r²SCAN run on yttrium molybdenum oxide YMoO3 in Pnma finished: incompressibility = 191 GPa
r2SCAN+rVV10 run on Hg4Te3Se in Pmn2_1, (120)-oriented surface (remark: perhaps lowered by a distortion) finished: surface energy γ = 0.22 J m-2
r2SCAN+rVV10, against HSE06's band edges run on Hg2Cd3SeS4 in I-4m2, Bi on S's site finished: donor ionization energy ΔE_D from the conduction band edge = 0.40 eV, acceptor ionization energy ΔE_A from the valence band edge = 0.84 eV, deepest defect transition level, from the nearer of the VBM and CBM = 0.40 eV, peak emission energy E_em of the defect = 0.55 eV, classical capture barrier = 0.27 eV
HSE06 run on dolomite-type BaTi(BO3)2 finished: computed lowest direct bandgap = 4.23 eV, computed band gap in the presence of spin-orbit coupling = 4.23 eV
r²SCAN run on dysprosium iron aluminum boride DyFe2Al2B in P4/mmm, (100)-oriented surface finished: ΔE_ads of undissociated CH4 at the r²SCAN level = -0.26 eV
RPBE run on copper iridium oxide CuIr2O6 in P321, (10-10)-oriented surface finished: energy of oxygen adsorption with the revised Perdew–Burke–Ernzerhof (RPBE) functional = 2.18 eV, OH adsorption energy (RPBE) = 0.48 eV, energy of adsorption of O minus that of OH using the Hammer–Hansen–Nørskov revised PBE (RPBE) functional = 1.69 eV
r2SCAN+U run on Ba7CaNb4V4O24 in Cm finished: incompressibility = 162 GPa
r²SCAN run on sodium zirconium nitride NaZr3N4 in R-3m finished: computed E_g = 0.00 eV
PBEsol run on Ti5Si3C in P6_3/mcm, (11-20)-oriented surface finished: E_vac − E_F = 4.63 eV
r2SCAN+rVV10 run on CoCd3In8Sn4As16 in I-4m2, (101) surface finished: surface energy γ = 0.80 J m-2
r2SCAN+rVV10, without spin-orbit coupling, averaged at 300 K, over all directions run on Ag2InGaTe2Se2 in C2 finished: avg. m_h* = 0.67 m₀
DD-r2SCANH with spin-orbit coupling run on barium zinc niobium oxide Ba3ZnNb2O9 in Cmmm finished: computed E_g = 3.89 eV
r²SCAN run on strontium lead bismuth oxide Sr7PbBi2O2 in I4/mmm, without spin polarization finished: mass per unit volume = 5.87 g/cc, atomization energy per atom = 3.83 eV atom⁻¹
r²SCAN run on intermetallic Pd2CuIn in I4/mmm, (100)-oriented surface finished: surface energy γ = 1.42 J m-2
r²SCAN run on intermetallic MnFe7 in I4/mmm, interstitial F atom (F_i) (remark: with a doubt in its output) finished: F–host binding energy for a single guest atom = 0.85 eV
r2SCAN+rVV10, averaged at 300 K run on Sr2LaGa11O20 in Cm finished: avg. m_h* = 4.94 m₀
r2SCAN+rVV10 run on intermetallic Li7Sr3 in P4/mbm, without spin polarization finished: E_form = 0.01 eV atom⁻¹
HSE06 run on YSc3O6 in Ia-3 finished: computed E_g = 5.43 eV
r²SCAN run on Ti4BC3 in Pm-3m finished: mass per unit volume = 4.74 g/cc, atomization energy per atom = 6.78 eV atom⁻¹, electronic density of states at the Fermi level N(E_F) = 0.244 per eV per atom
r²SCAN run on Ta3SiC2 in P6_3/mmc finished: mass per unit volume = 12.88 g/cc, energy relative to the most stable decomposition products = 76 meV per atom, atomization energy per atom = 7.84 eV atom⁻¹, electronic density of states at the Fermi level N(E_F) = 0.48 per eV per atom
HSE06 run on stillwellite-type PrGeBO5 in P3_1 (remark: 4f levels left out) finished: computed E_g = 6.06 eV
r²SCAN run on Ba3MgSb2O9 in P6_3/mmc, (10-10)-oriented surface finished: surface energy γ = 1.06 J m-2
r²SCAN run on strontium niobium vanadium nitride Sr32NbV7N32 in P1 finished: shear modulus of elasticity = 34 GPa, modulus of elasticity in tension = 87 GPa
r²SCAN run on copper ruthenium oxide CuRuO4 in I4_1md finished: largest site-resolved magnetic moment = 0.83 μB, magnetization = 0.00 T, magnitude of the spin polarisation of the Fermi-level density of states = 0.00 %, energy change from FM to the most stable non-FM ordering = -49 meV per magnetic atom
r²SCAN run on Ba4Ag4Si2Te9 in Pbam, (110)-oriented surface finished: surface energy γ = 0.39 J m-2
r²SCAN run on Ca4MgAl2Si3O14 in P1 finished: E_form = -3.27 eV atom⁻¹
G0W0 with the Bethe-Salpeter equation (from r2SCAN) run on C6H8N4S in C2/c finished: computed optical gap E_opt from G_0W_0 plus the Bethe-Salpeter equation = 3.71 eV, lowest G₀W₀-BSE excitation energy at Q = 0 = 3.74 eV, computed binding energy of the exciton associated with the optical gap = 1.45 eV
r²SCAN run on olivine Mg2GeO4 finished: mass per unit volume = 4.04 g/cc, energy relative to the most stable decomposition products = 18 meV per atom, atomization energy per atom = 5.22 eV atom⁻¹ [measured: density = 4.029 g/cm³ (olivine, single crystal, 298 K)]
r²SCAN run on L12 Pt3Sn in Pm-3m, (110) surface finished: surface energy γ = 1.61 J m-2
r²SCAN run on strontium calcium oxide Sr3CaO4 in Cmmm finished: E_form = -3.01 eV atom⁻¹
r²SCAN run on indium osmium oxide InOsO4 in P2_1/c finished: incompressibility = 213 GPa
r²SCAN run on Sr9Sn3N2 in P-3m1 finished: largest site-resolved magnetic moment = 0.02 μB, magnetization = 0.02 T, magnitude of the spin polarisation of the Fermi-level density of states = 25 %